Calculated properties

Task: estimate the SevenNet-0 (machine-learned potential) result for PrSeCl [P4/nmm, no. 129].
Answer: lowest Γ-point phonon frequency excluding acoustic modes (imaginary reported as negative) 47.89 cm-1

Q: What does r²SCAN give for La<sub>2</sub>Ag<sub>3</sub>Ni [Pmm2, no. 25]?
A: The cell volume per atom is 23.5 A^3/atom.

Task: estimate the EV93 result for Ag<sub>6</sub>ZnGa [P-6m2, no. 187].
Answer: reflectance R at λ = 589 nm 81.13 %, n at 589 nm 0.924, extinction coefficient at 589 nm 3.986, n at 193 nm 1.048 and extinction coefficient at 193 nm 1.392

Q: What does PBEsol give for YPb<sub>2</sub>TaO<sub>6</sub> [I4/m, no. 87] (under an applied pressure of 6 GPa)?
A: The cell volume per atom is 13.6 A^3/atom.